First-principles data

Crystal  Case  Theory  Remark  Binding-energy shift of the Se 3d photoemission peak from its position in the defect-free material [eV]
ZnSe  Ge_Zn, charge +2, atom: Se with 1 Ge at 2.41 Å and 3 Zn at 2.57 Å, 2.4 Å from the defect  PBEsol ΔSCF on r2SCAN geometries  such values missed their lab check, which had only other elements  1.20